DFT results

When Ar at the Σ13 (510)[001] STGB in bcc Mo (one impurity atom per 0.76 nm²) is calculated with r2SCAN (remark: not checked against measurements), the E(solute at its as-cleaved free-surface site) − E(solute on a substitutional site in bulk Mo) is -8.38 eV.